Calculations on a Si_{C} center (4-fold site) in monoclinic calcium carbide-III (1/48 substitution) with r²SCAN+SOC (remark: doubtful: it includes the strain energy of another functional's geometry) yield a substitutional energy of 2.55 eV. With LDA, we obtain for Si substituting for As (site 3 of 4) in In3Ga3P2As4 (P1) (1 in 8) (remark: doubtful: it includes the strain energy of another functional's geometry) a substitutional energy of 1.26 eV. Calculations on a Li_{Hg} center (next to 2 Se and 2 Te) in Hg4Cd2Se3Te3 (#8) (1/12 substitution) with PBEsol yield a substitutional energy of -0.91 eV. With PET-OMAD-S+D3(BJ) (machine-learned potential), we obtain for a Zn_{Na} center in sodium trithiocarbonate (#15) (1/12 substitution) a substitutional energy of 1.47 eV. Calculations on a Nb_{Ta} center in intermetallic TaRuPd2 (#123) (1/8 substitution) with MACE-MPA-0 (machine-learned potential) yield a substitutional energy of 0.27 eV. With WC, we obtain for S substituting for O in LaNbPO (P4/nmm) (1 in 8) (remark: doubtful: it includes the strain energy of another functional's geometry) a substitutional energy of 4.49 eV. With LDA, we obtain for a Ca_{Na} center (site 1 of 2) in sodium silver lead chloride (Na2AgPbCl6) (#146) (1/8 substitution) (remark: doubtful: it includes the strain energy of another functional's geometry) a substitutional energy of -3.34 eV. Calculations on a Si_{Al} center (site 1 of 2) in intermetallic RuNiCu2Al4 (#38) (1/16 substitution) with MACE-MPA-0 (machine-learned potential) yield a substitutional energy of 0.58 eV. With SCAN+rVV10, we obtain for Ir substituting for Co in CrCoPt2 (P4/mmm) (1 in 8) (remark: doubtful: it includes the strain energy of another functional's geometry) a substitutional energy of -0.81 eV. With PBEsol, we obtain for a Pd_{Pt} center (site 1 of 2) in TiAl3-type Pt3V (1/24 substitution) a substitutional energy of 0.07 eV. With TM, we obtain for a Bi_{In} center (site 3 of 3) in indium telluride (In7Te10) (#155) (1/14 substitution) (remark: doubtful: it includes the strain energy of another functional's geometry) a substitutional energy of 0.83 eV. Calculations on a Pd_{Si} center in ε-FeSi-type nickel monosilicide (1/16 substitution) with PET-OMAD-S (machine-learned potential) yield a substitutional energy of -1.58 eV. Calculations on Sb substituting for Bi in Zr6CuBi2 (P31m) (1 in 6) with BEEF-vdW (remark: doubtful: it includes the strain energy of another functional's geometry) yield a substitutional energy of -0.98 eV. With r²SCAN+rVV10, we obtain for an As_{Ge} center in Ni2YGeP (#107) (1/5 substitution) a substitutional energy of -0.24 eV. Calculations on a La_{Y} center (site 2 of 2) in calcium yttrium zirconium oxide (CaY2ZrO6) (#146) (1/8 substitution) with HSE06 (remark: doubtful: it includes the strain energy of another functional's geometry) yield a substitutional energy of 0.51 eV. Calculations on Ga substituting for Ge (site 7 of 9) in Sn4Ge9Si3 (P1) (1 in 18) with HSE06 yield a substitutional energy of 0.24 eV.